We ran DFT (LDA) on Sb substituting for Si (site 4 of 4) in SiO2 (C2) (25% Sb) and found that its total magnetization of the cell is 1 Bohr magnetons and its largest atomic spin magnetic moment is 0.397 Bohr magnetons.

We ran MS1 on Sc_Ta in tetragonal MgTiTa (P4/nmm) (1/8 substitution) and found that its DOS near EF (about ±0.4 eV) is 0.978 states/eV per atom.

We ran DFT (LDA) on a (1 1 0) slab of tetragonal HgZnTe2 (I-42d) (6.7 Å thick) and found that its IP is 5.26 eV.

We ran DFT-PBEsol on Ge_As in trigonal In6P4AsSb (P3m1) (1/4 substitution) (remark: doubtful: the moment doesn't fit the electron count, so bands are partly filled on this k-mesh) and found that its total magnetization of the cell is 0.552 Bohr magnetons and its largest atomic spin magnetic moment is 0.055 Bohr magnetons.

We ran hybrid DFT (HSE06) on a (1 0 0) slab of tetragonal TaW4 (I4/m) (7.1 Å thick) (remark: doubtful: it includes the strain energy of another functional's geometry) and found that its surface energy σ is 4.04 J/m^2.

We ran hybrid DFT (HSE06) on a (1 1 0) slab of tetragonal B2PAs (I-42d) (11.5 Å thick) and found that its mean NN distance is 1.960 Å, its vertical distance between the film's topmost and bottommost nuclei is 10.28 Å and its minimum distance between any two atoms is 1.902 Å.

We ran TPSS on monoclinic Cs7Fe4F15 (P21/c) and found that its largest atomic spin magnetic moment is 3.661 Bohr magnetons.

When Sb substituting for S in Li2PbSnS2Se2 (C2) (1 in 8) is calculated with DFT (r2SCAN), the a-axis length is 10.93 Å, the unit cell dimension b is 6.836 Å, the cell length c is 6.776 Å, the average of the 3 shortest interatomic distances from the doping site is 3.023 Å and the relative change in volume per atom is 2.424 %.

We ran hybrid DFT (HSE06) on neutral v_Pd in hexagonal MgPdGa (P-6m2) (36 atoms/cell) and found that its DOS near EF (about ±0.4 eV) is 0.287 states/eV per atom.

We ran hybrid DFT (HSE06) on a neutral As vacancy in In3AlP2As2 (C2) (32-atom cell) and found that its calculated largest eigenvalue gap in the neighborhood of the Fermi level is 0.746 eV and its calculated E_gap (HOMO-LUMO) is 0.000 eV.

We ran hybrid DFT (HSE06) on Fe_Zn in monoclinic ZnMoO4 (1/4 substitution) and found that its a-axis length is 4.702 Å, its unit cell dimension b is 5.765 Å, its cell length c is 4.868 Å, its average of the 6 shortest interatomic distances from the doping site is 2.124 Å and its relative change in volume per atom is 0.037 %.

We ran DFT (r2SCAN) on V2GaC MAX phase and found that its a-axis length is 2.917 Å, its cell length c is 12.79 Å, its calculated density is 6.471 g/cm^3, its mean NN distance is 2.180 Å and its minimum distance between any two atoms is 2.010 Å. Experimentally, it has a = 2.93, c = 12.84 Å (MAX phase) and a density of 6.39 g/cm³ (theoretical density from lattice parameters).

When tetragonal SrPbSe2 (P4/mmm) is calculated with PET-MAD-S 1.6 (machine-learned potential), the lowest zone-center optical phonon frequency (negative if imaginary) is 21.03 cm-1.

When monoclinic Mg6S5Se (C2/m) is calculated with DFT-PBEsol, the formation energy from the elements is -1.45 eV atom⁻¹.

We ran DFT (r2SCAN) on Pd_Ta in tetragonal Ta2Si (I4/mcm) (1/16 substitution) and found that its substitution energy E_sub is 0.84 eV.

We ran DFT (LDA) on Sc2S3 (P-3m1) and found that its electron effective mass m* is 0.71 m₀.

We ran DFT (r2SCAN) on trigonal Hf15TiZn4Ge4C8 (P3m1) and found that its DOS near EF (about ±0.4 eV) is 0.391 states/eV per atom.

We ran DFT (r2SCAN) on a (11-20) slab of rhombohedral In5Te2Se2S (R3m) (4.2 Å thick) and found that its vacuum work function is 4.63 eV.

We ran optB88-vdW+SOC on C_N in tetragonal Ca2BeN2 (I4/mmm) (1/10 substitution) (remark: doubtful: the moment doesn't fit the electron count, so bands are partly filled on this k-mesh) and found that its total magnetization of the cell is 0.883 Bohr magnetons, its largest atomic spin magnetic moment is 0.238 Bohr magnetons and its maximum on-site orbital magnetic moment (absolute value) is 0.001 Bohr magnetons.

When neutral N_i in tetragonal Au2AgZn (P4/mmm) (32 atoms/cell) is calculated with AM05, the DOS near EF (about ±0.4 eV) is 0.236 states/eV per atom.

We ran DFT (r2SCAN) on neutral v_Sr in hexagonal SrCaNi4Sn2 (P-6m2) (32-atom supercell, elemental reference states) and found that its formation enthalpy is 3.06 eV.

We ran BEEF-vdW on neutral B_i in orthorhombic SrCu (Pnma) (32 atoms/cell) and found that its DOS near EF (about ±0.4 eV) is 0.582 states/eV per atom.

When orthorhombic Cu5AlZnGa (Fmm2) is calculated with DFT (r2SCAN) (remark: doubtful: it includes the strain energy of another functional's geometry), the ΔH_mix relative to Cu5Zn2Ga (I4/mmm) and Cu5Al2Ga (I4/mmm) is -3.756 meV atom⁻¹.

We ran hybrid DFT (HSE06) on orthorhombic KH2PO4 (Fdd2) and found that its calculated largest eigenvalue gap in the neighborhood of the Fermi level is 7.254 eV and its calculated E_gap (HOMO-LUMO) is 7.254 eV. Measurements on KH2PO4 (I-42d) find an optical gap of 7.0 eV (approximate one-photon absorption edge).